With LDA, we obtain for a (001) slab of TiNiAl2 [No. 63] (d_slab = 15.6 Å) a density of states within about 0.2 eV of the Fermi level of 0.772 states/eV per atom. With r²SCAN, we obtain for BaPt2InSn [No. 11] a density of states within about 0.2 eV of the Fermi level of 0.559 states/eV per atom. Calculations on a (100)-oriented film of HfNbAg (thickness ≈ 8 Å) with MGGAC yield a density of states within about 0.2 eV of the Fermi level of 0.758 states/eV per atom. Calculations on a (100)-oriented film of CaIrSn (~11 Å thick, indexed on the ordered crystal's axes, outermost Ca replaced by La) with rMS-RPBEl yield a density of states within about 0.2 eV of the Fermi level of 0.524 states/eV per atom. Calculations on the (110) surface of Zr2ZnIn [Pmmm] (9.9 Å film) with vdW-DF2 yield a density of states within about 0.2 eV of the Fermi level of 1.008 states/eV per atom. Calculations on a (110) slab of RuCoCu2 [No. 123] (d_slab = 5.3 Å) with PBEsol yield a density of states within about 0.2 eV of the Fermi level of 1.364 states/eV per atom, a spin polarisation near the Fermi level of -38.27 % and a largest spin moment on one atom of 1.823 μB. With optB88-vdW, we obtain for a (11-20) slab of HfTiN2 [No. 166] (d_slab = 6.2 Å) a density of states within about 0.2 eV of the Fermi level of 0.576 states/eV per atom. Calculations on a (110)-oriented film of Pd2AuBi (t ≈ 9 Å, outermost Au atoms replaced with Pt) with LDA (remark: doubtful) yield a density of states within about 0.2 eV of the Fermi level of 0.467 states/eV per atom.